Calculated properties

According to r²SCAN, with independent particles, rutile VO2 has a film k at 365 nm of 1.02 and an optical constant n of the film at a wavelength of 365 nm of 3.00.
According to r²SCAN+rVV10 with the gap of HSE06, with independent particles, Pb6WO6(BO3)2 (Cmcm) has a film k at 365 nm of 0.00 and an optical constant n of the film at a wavelength of 365 nm of 2.43.
According to r²SCAN, with independent particles, SrZn2Sn2 (P21/m) has a film k at 365 nm of 3.67 and an optical constant n of the film at a wavelength of 365 nm of 2.23.
According to r²SCAN+U with the gap of HSE06, with independent particles, BaV8O16 (barium vanadium oxide) (No. 2) has a film k at 365 nm of 0.15 and an optical constant n of the film at a wavelength of 365 nm of 2.29.
At the r²SCAN, with independent particles level, La2Te5 (lanthanum telluride) (No. 63) shows a film k at 365 nm of 1.52 and an optical constant n of the film at a wavelength of 365 nm of 2.89.
At the r²SCAN, with independent particles level, La2SnSe (I41/amd) shows a film k at 365 nm of 1.64 and an optical constant n of the film at a wavelength of 365 nm of 2.36.
According to r²SCAN, with independent particles, intermetallic Y6Co2In (No. 71) has a film k at 365 nm of 2.57 and an optical constant n of the film at a wavelength of 365 nm of 1.95.
According to r²SCAN+rVV10 with the gap of HSE06, with independent particles, ZnInAsTe (No. 160) has a film k at 365 nm of 1.28 and an optical constant n of the film at a wavelength of 365 nm of 3.30.